{"compound": "Si2PN3", "space_group": "P21, No. 4", "method": "MACE-MPA-0 (machine-learned potential)", "ΔHf [eV/atom]": -0.1}
{"compound": "HgBe6Te7", "space_group": "I-4m2, No. 119", "method": "MACE-MPA-0 (machine-learned potential)", "ΔHf [eV/atom]": -0.3}
{"compound": "Y3ZnN", "space_group": "P4/mmm, No. 123", "method": "PBEsol", "ΔHf [eV/atom]": -0.8}
{"compound": "W2In2C", "space_group": "P63/mmc, No. 194", "method": "r2SCAN", "remark": "doubtful: it includes the strain energy of another functional's geometry", "ΔHf [eV/atom]": 0.2}
{"compound": "Sr4MgO5", "space_group": "I4/m, No. 87", "method": "AM05", "remark": "doubtful: it includes the strain energy of another functional's geometry", "ΔHf [eV/atom]": -2.6}
{"compound": "MgFeIrSn", "space_group": "F-43m, No. 216", "method": "PBEsol", "ΔHf [eV/atom]": -0.1}
{"compound": "Ta5Bi", "space_group": "Cmmm", "method": "PET-MAD-S 1.6 (machine-learned potential)", "ΔHf [eV/atom]": 0.2}
{"compound": "Cu2HgSc2S5", "space_group": "Cm, No. 8", "method": "r2SCAN", "ΔHf [eV/atom]": -1.1}
{"compound": "Ag3Ga2", "space_group": "C2/m, No. 12", "method": "PBEsol", "ΔHf [eV/atom]": 0.1}
{"compound": "SrSc2HfO6", "space_group": "R-3, No. 148", "method": "MACE-MPA-0+D3(BJ) (machine-learned potential)", "ΔHf [eV/atom]": -3.6}
{"compound": "Ru2VO6", "space_group": "P-421m, No. 113", "method": "rMS-RPBEl", "remark": "doubtful: it includes the strain energy of another functional's geometry", "ΔHf [eV/atom]": -1.3}
{"compound": "TaSiCSn", "space_group": "Pmm2, No. 25", "method": "LDA", "remark": "doubtful: it includes the strain energy of another functional's geometry", "ΔHf [eV/atom]": 0.8}
{"compound": "GeSnO3", "space_group": "R3m, No. 160", "method": "HSE06", "ΔHf [eV/atom]": -1.3}
{"compound": "NbRuNiSi3", "space_group": "R3m, No. 160", "method": "PET-OMat-S (machine-learned potential)", "ΔHf [eV/atom]": -0.4}
{"compound": "WHfO4", "space_group": "P4/nbm, No. 125", "method": "r2SCAN", "remark": "doubtful: it includes the strain energy of another functional's geometry", "ΔHf [eV/atom]": -2.7}
{"compound": "ZnGeF6 (zinc fluorogermanate)", "space_group": "P-31c, No. 163", "method": "OFR2", "ΔHf [eV/atom]": -2.4}